DFT-r2SCAN predicts that neutral S on the As site in a sheet of MnAsS4 (36-atom simulation cell) has an electron work function of 5.68 eV.
DFT-PBEsol gives a neutral Te vacancy (site 7 of 9) in a sheet of Bi3InSb2Te9 (30-atom simulation cell) an ionization energy of 4.81 eV.
DFT-HSE06 predicts that the (100) surface of Ca2Pt2In (C2/c) (9.7 Å film) (remark: doubtful: it includes the strain energy of another functional's geometry) has a surface energy σ of 1.05 J/m^2.
DFT-PBEsol predicts that Co2Ge3O8 (C2/m) has a lowest q = 0 optical phonon frequency ν_opt (minus sign if imaginary) of 147.0 1/cm.